First-principles data

formula & system & method & remark & result \\
\hline
Si$_{40}$O$_{40}$N$_{18}$C$_{10}$H$_{14}$ model of amorphous SiOCN with 11 at.% hydrogen & reaction Si-N + HBr → Si-Br + H-N of one molecule with one Si-N bond, at one 1.73 Å bond picked as typical, with the attacked Si bonded to 3 O and 1 N, and the leaving N to 3 Si at angles of 115° and 122° to the bond & r²SCAN+rVV10 & barely checked against measurements; the glass is a bond-switching model; probably about 0.2 eV too low, to judge by coupled cluster on molecules; the highest of 2 saddles & transition-state energy (relative to the free gas and the empty glass) 1.87 eV; activation barrier (from the molecule's lowest state beside the bond) 2.34 eV \\
fluorinated bixbyite In$_2$O$_3$(111), F areal density 3.4 × 10¹⁴ cm⁻² & ligand transfer F* + Ga(NMe2)3 → NMe2* + GaF(NMe2)2, which hands NMe2 to a top In atom (originally bonded to 3 O and 3 F), 1.78 nm² cell & r²SCAN+rVV10 & this method missed its lab check on barriers; a higher saddle may lie on the way & transition-state energy (relative to the separated reactants) -0.88 eV \\
(101) face of α-cristobalite (SiO$_2$) bearing 4.9 single silanols (≡Si–OH) per square nanometre & reaction In-O-H* + AlMe3 → In-O-AlMe2* + CH4 (next cycle's ligand exchange; following O-H* + InMe3 → O-InMe2* + CH4 and then O-InMe2* + H2O → O-InMe(OH)* + CH4 and then O-InMe(OH)* + H2O → O-In(OH)2* + CH4; the grafted In is bonded to one O and one OH of the surface), 1.63 nm² cell & HSE06-D3(BJ)//r²SCAN+rVV10 with a ωB97M-V cluster correction & r2SCAN+rVV10 missed its lab check on barriers; the barrier counts from a state in which a bond has already changed; the starting surface has a lower form & transition-state energy (relative to the separated reactants) -1.10 eV; reverse barrier (from an intermediate) 1.42 eV \\
amorphous Si$_2$N$_2$O surface with 1.7 NH$_2$/nm², 3.4 OH/nm² and 3.4 NH/nm² & etch step (*N)(*O)2SiF + HF(g) + NH3(g) → (*N)(*O)SiF2 + *OH + NH3(g) (HF breaking the Si-O back bond, with NH3 as the proton's relay), at the Si that starts bonded to F at 1.59, O at 1.62, O at 1.62 and N at 1.70 Å, whose 1.62 Å bond breaks, 1.18 nm² cell & r²SCAN+rVV10 & this method missed its lab check on barriers; a higher saddle may lie on the way; its edge-sharing tetrahedra may be unusually reactive; one patch of a glass that a learned potential made; one site of one small amorphous model; the saddle covers only a later part of the step; the surface is metastable, as it has a lower form & transition-state energy (relative to the separated reactants) -1.06 eV \\
amorphous WO3 & reaction W-O + HF → W-F + H-O of one molecule with one W-O bond, at one 1.71 Å bond picked for a low transition state, with the attacked W bonded to 5 O, and the leaving O to 1 W & r²SCAN on r²SCAN+rVV10 geometries & barely checked against measurements; a learned potential made the glass; its cells are open ones, with large voids; probably about 0.2 eV too low, to judge by coupled cluster on molecules; the search is unsure in glasses with a metal; the attacked bond doesn't fully break; a higher saddle may lie on the way & transition-state energy (relative to the free gas and the empty glass) -0.39 eV; activation barrier (from the molecule's lowest state beside the bond) 0.06 eV \\
amorphous TiSi2O6 & reaction Ti-O + NH3 → Ti-NH2 + H-O of one molecule with one Ti-O bond, lowest found in a search over such bonds & r²SCAN on r²SCAN+rVV10 geometries & barely checked against measurements; a learned potential made the glass; probably about 0.2 eV too low, to judge by coupled cluster on molecules; the search is unsure in glasses with a metal; a higher saddle may lie on the way & transition-state energy (relative to the free gas and the empty glass) 0.28 eV \\
amorphous As2Se3 & reaction As-As + HF → As-F + H-As of one molecule with one As-As bond, at one 2.52 Å bond picked as typical, with the attacked As bonded to 2 Se and 1 As, and the leaving As to 2 Se and 1 As at angles of 93° and 106° to the bond & PBE0-D3(BJ) on r²SCAN+rVV10 geometries & barely checked against measurements; a learned potential made the glass; probably about 0.2 eV too low, to judge by coupled cluster on molecules; the highest of 3 saddles; a higher saddle may lie on the way & transition-state energy (relative to the free gas and the empty glass) 1.63 eV; activation barrier (from the molecule's lowest state beside the bond) 1.63 eV \\
OSG network (SiCOH) of composition Si$_{22}$C$_{22}$O$_{33}$H$_{66}$ with as many CH3 groups as silicon atoms & reaction Si-CH3 + HBr → Si-Br + CH4 of one molecule with one Si-CH3 bond, at one 1.84 Å bond picked as typical, with the attacked Si bonded to O at 1.62, O at 1.63, O at 1.63 and C at 1.84 Å, and the leaving C to 3 H and 1 Si at angles of 111°, 111° and 111° to the bond & PBE0-D3(BJ) on r²SCAN+rVV10 geometries & barely checked against measurements; the glass is a bond-switching model; probably about 0.2 eV too low, to judge by coupled cluster on molecules & transition-state energy (relative to the free gas and the empty glass) 1.59 eV; activation barrier (from the molecule's lowest state beside the bond) 1.70 eV \\
LaAlO$_3$ glass & reaction La-O + H2 → La-H + H-O of one molecule with one La-O bond, at one 2.64 Å bond picked as typical, with the attacked La bonded to 7 O, and the leaving O to 2 Al and 1 La at angles of 92° and 113° to the bond & PBE0-D3(BJ) on r²SCAN+rVV10 geometries & barely checked against measurements; a learned potential made the glass; other bonds change too; probably about 0.2 eV too low, to judge by coupled cluster on molecules; the search is unsure in glasses with a metal; the attacked bond doesn't fully break & transition-state energy (relative to the free gas and the empty glass) 1.81 eV; activation barrier (from the molecule's lowest state beside the bond) 1.70 eV \\
clean (001) surface of silicon with 2×1 periodicity & reaction InCl3(g) → InCl2* + Cl* (dissociative adsorption; the two halves go to neighbouring atoms of two dimers in one row) at whichever two nearby dimer atoms give the lowest path (bare Si and bare Si), 2.36 nm² cell & r²SCAN+rVV10 & this method missed its lab check on barriers; a barrierless path may exist; a higher saddle may lie on the way; a lower path may exist; a state with two lone dangling bonds may have a lower, spin-polarized form; other bonds change too; the saddle covers only a later part of the step; the saddle may be that of another motion & transition-state energy (relative to the separated reactants) -3.37 eV; overall barrier (largest rise from any state to a later one) 0.04 eV \\
borophosphosilicate glass with three B and two P to 14 Si (modelled as Si28B6P4O75) & reaction B-O + H2S → B-SH + H-O of one molecule with one B-O bond, at one 1.35 Å bond picked as typical, with the attacked B bonded to 3 O, and the leaving O to 1 B and 1 Si at an angle of 142° to the bond & r²SCAN on r²SCAN+rVV10 geometries & barely checked against measurements; the glass is a bond-switching model; probably about 0.2 eV too low, to judge by coupled cluster on molecules & transition-state energy (relative to the free gas and the empty glass) 2.18 eV; activation barrier (from the molecule's lowest state beside the bond) 2.01 eV \\
amorphous Zn2SiO4 & reaction Si-O + NH3 → Si-NH2 + H-O of one molecule with one Si-O bond, at one 1.6 Å bond picked for a low transition state, with the attacked Si bonded to 4 O, and the leaving O to 1 Si and 1 Zn at an angle of 109° to the bond & r²SCAN+rVV10 & barely checked against measurements; a learned potential made the glass; other bonds change too; probably about 0.2 eV too low, to judge by coupled cluster on molecules; the search is unsure in glasses with a metal; leaves out any barrier to the bond's final parting; includes a lasting rearrangement of the glass & transition-state energy (relative to the free gas and the empty glass) 0.23 eV \\
P-doped amorphous SiO2 (PSG) with eight Si atoms for every P atom (simulation cell Si$_{32}$P$_4$O$_{74}$) & reaction P=O + H2 → P(H)-OH of one molecule with one P=O bond, at one 1.45 Å bond picked as typical, with the attacked P bonded to O at 1.45, O at 1.57, O at 1.57 and O at 1.58 Å, and the double bond's O to 1 P & PBE0-D3(BJ) on r²SCAN+rVV10 geometries & barely checked against measurements; the glass is a bond-switching model; probably about 0.2 eV too low, to judge by coupled cluster on molecules & transition-state energy (relative to the free gas and the empty glass) 2.21 eV; activation barrier (from the molecule's lowest state beside the bond) 2.35 eV \\
Zr$_2$Al$_2$O$_7$ glass & reaction Al-O + H2 → Al-H + H-O of one molecule with one Al-O bond, at one 1.81 Å bond picked for a low transition state, with the attacked Al bonded to 5 O, and the leaving O to 1 Al and 2 Zr at angles of 101° and 125° to the bond & r²SCAN on r²SCAN+rVV10 geometries & barely checked against measurements; a learned potential made the glass; other bonds change too; probably about 0.2 eV too low, to judge by coupled cluster on molecules; the search is unsure in glasses with a metal; the attacked bond doesn't fully break & transition-state energy (relative to the free gas and the empty glass) 1.51 eV; activation barrier (from the molecule's lowest state beside the bond) 0.81 eV \\
OSG (SiCOH) with one methyl group per three Si atoms (modeled as Si$_{30}$C$_{10}$O$_{55}$H$_{30}$) & reaction Si-CH3 + H2S → Si-SH + CH4 of one molecule with one Si-CH3 bond, at one 1.83 Å bond picked as typical, with the attacked Si bonded to 3 O and 1 C, and the leaving C to 3 H and 1 Si at angles of 110°, 111° and 112° to the bond & r²SCAN on r²SCAN+rVV10 geometries & barely checked against measurements; the glass is a bond-switching model; probably about 0.2 eV too low, to judge by coupled cluster on molecules & transition-state energy (relative to the free gas and the empty glass) 2.61 eV; activation barrier (from the molecule's lowest state beside the bond) 2.80 eV \\
Y$_2$O$_3$ glass & reaction Y-O + NH3 → Y-NH2 + H-O of one molecule with one Y-O bond, at one 2.21 Å bond picked as typical, with the attacked Y bonded to 6 O, and the leaving O to 4 Y at angles of 94°, 106° and 132° to the bond & PBE0-D3(BJ) on r²SCAN+rVV10 geometries & barely checked against measurements; a learned potential made the glass; other bonds change too; probably about 0.2 eV too low, to judge by coupled cluster on molecules; the search is unsure in glasses with a metal; the highest of 2 saddles; the attacked bond doesn't fully break; includes a lasting rearrangement of the glass & transition-state energy (relative to the free gas and the empty glass) 1.82 eV \\